crystal & case & theory & remark & electric quadrupole coupling constant C_Q of the O-17 nucleus [MHz] & quadrupole asymmetry parameter η \\
\hline
melt-quenched amorphous InGaZnO$_4$ (quench rate 3 K/ps) & O atom (bonded to 1 In, 1 Ga and 1 Zn; 2.61 Å from the defect) at interstitial H (charge -1; as a hydroxyl; nearest metals Zn at 2.2 Å, In at 2.6 Å, Ga at 2.6 Å, In at 2.7 Å and In at 2.8 Å) & r2SCAN & such values missed their lab check; a learned potential made the glass; metals trap two of the electrons, and in HSE06 such forms are almost never as stable as charge +1; includes a lasting rearrangement of the glass & 4.82 & 0.26 \\